Calculated properties

| Crystal | Symmetry | Case | experiment | Theory | Remark | Magnetization M [μB/atom] |
|---|---|---|---|---|---|---|
| BaCuCrF6 | C2 | - | - | HSE06 hybrid DFT | - | 0.33 |
| Ti$_3$AuIn$_2$ | P4/mmm | on the lattice of Sc3AuIn2 | - | DFT (PBEsol) | - | 0.17 |
| WNb2Co | R-3m | - | - | DFT (PBEsol) | - | 0.13 |
| Ca2Co2Cu | Immm | spins up-up-down | - | DFT (PBEsol) | - | 0.10 |
| Ti$_2$CoPt$_2$CuAl$_2$ | P$\bar{4}$m2 | - | - | N12 | not the ground state | 0.24 |
| Ti6Al2C | Fm-3m | - | - | BEEF-vdW | - | 0.22 |
| Fe$_3$CoPtNi$_7$ | Pmmm | - | - | rMS-RPBEl | - | 1.33 |
| MnCo2Al3 | P4/mmm | - | - | HSE06 hybrid DFT | - | 0.95 |
| Fe | Fm$\bar{3}$m | +1.5% uniaxial strain along [111], other dimensions held | unstrained Fe (Im-3m): saturation moment per atom 2.2 μB (bulk) | WC | doubtful: differences from other cells or methods may come from unequal k-meshes, smearings or other settings | 0.45 |
| FeMgSe | P-3m1 | - | - | r²SCAN+D3(BJ) | - | 0.91 |
| CoPt$_6$Sn | P4/mmm | - | - | DFT-LDA | - | 0.41 |
| Cr2Te2BrI | Pmm2 | spins alternating (110) planes | - | rev-vdW-DF2 | - | 0.00 |
| DyPtSb | I$\bar{4}$m2 | -1% uniaxial strain along [001] | - | rMS-RPBEl | - | 0.00 |
| ErTiSi | P4/nmm | - | - | WC | - | 0.91 |
| MnCr4Ir4 | Imm2 | - | - | r2SCAN meta-GGA | not the ground state; doubtful | 0.80 |
| Fe$_5$Ga$_2$Si | I4/mmm | -1.5% biaxial strain in the (001) plane | - | DFT (PBEsol) | - | 0.30 |